Calculated properties

We ran r2SCAN+U on Ni3Cr2O8 (C2221) and found that its root-mean-square displacement of oxygen atoms along a at 298 K is 0.077 angstrom, its RMS atomic displacement (O, b axis, 298 K) is 0.079 angstrom and its u_rms of O along c at 298 K is 0.078 angstrom.

We ran DFT (r2SCAN) on Cu2BeGeS4 (I-42m) and found that its u_rms of Cu along c at 298 K is 0.104 angstrom, its √⟨u_⊥c²⟩ of Cu at 298 K is 0.114 angstrom, its u_rms of Be along c at 298 K is 0.098 angstrom, its √⟨u_⊥c²⟩ of Be at 298 K is 0.097 angstrom, its u_rms of Ge along c at 298 K is 0.081 angstrom and its √⟨u_⊥c²⟩ of Ge at 298 K is 0.080 angstrom.

When Zr2NiP (P2_1/m) is calculated with DFT (r2SCAN), the root-mean-square displacement of phosphorus atoms along a at 298 K is 0.070 angstrom, the RMS atomic displacement (P, b axis, 298 K) is 0.062 angstrom and the u_rms of P along c at 298 K is 0.069 angstrom.

When In2GaVO6 (R3) is calculated with r2SCAN+U, the u_rms of O along c at 298 K is 0.079 angstrom and the √⟨u_⊥c²⟩ of O at 298 K is 0.071 angstrom.

We ran r2SCAN+rVV10 on Ba5Se4S (Immm) and found that its root-mean-square displacement of barium atoms along a at 298 K is 0.103 angstrom, its RMS atomic displacement (Ba, b axis, 298 K) is 0.105 angstrom, its u_rms of Ba along c at 298 K is 0.103 angstrom, its root-mean-square displacement of selenium atoms along a at 298 K is 0.107 angstrom, its RMS atomic displacement (Se, b axis, 298 K) is 0.106 angstrom and its u_rms of Se along c at 298 K is 0.107 angstrom.

We ran DFT (r2SCAN) on LiCuF4 (P2_1/c) and found that its root-mean-square displacement of lithium atoms along a at 298 K is 0.193 angstrom, its RMS atomic displacement (Li, b axis, 298 K) is 0.199 angstrom, its u_rms of Li along c at 298 K is 0.184 angstrom, its root-mean-square displacement of copper atoms along a at 298 K is 0.096 angstrom, its RMS atomic displacement (Cu, b axis, 298 K) is 0.099 angstrom and its u_rms of Cu along c at 298 K is 0.091 angstrom.

When lithium manganese silicate (Li2MnSiO4) (Pc) is calculated with r2SCAN+U, the root-mean-square displacement of silicon atoms along a at 298 K is 0.073 angstrom, the RMS atomic displacement (Si, b axis, 298 K) is 0.069 angstrom, the u_rms of Si along c at 298 K is 0.073 angstrom, the root-mean-square displacement of oxygen atoms along a at 298 K is 0.089 angstrom, the RMS atomic displacement (O, b axis, 298 K) is 0.086 angstrom and the u_rms of O along c at 298 K is 0.088 angstrom.

We ran DFT (r2SCAN) on Li8CeO6 (R-3) and found that its u_rms of Li along c at 298 K is 0.123 angstrom, its √⟨u_⊥c²⟩ of Li at 298 K is 0.112 angstrom, its u_rms of Ce along c at 298 K is 0.062 angstrom, its √⟨u_⊥c²⟩ of Ce at 298 K is 0.068 angstrom, its u_rms of O along c at 298 K is 0.089 angstrom and its √⟨u_⊥c²⟩ of O at 298 K is 0.088 angstrom.